Computed values

| compound | system | theory | remark | Bader charge of B (ground state) [e] | change in the Bader charge of B (from the perfect crystal) [e] |
|---|---|---|---|---|---|
| h-BN | magnesium-on-boron substitution neighboring a missing nitrogen atom, at the measured lattice, charge 0, atom: B with 2 N at 1.42 to 1.46 Å, 1.4 Å from the defect | r²SCAN | the vacancy's electrons may be shared out unevenly | 1.44 | -0.78 |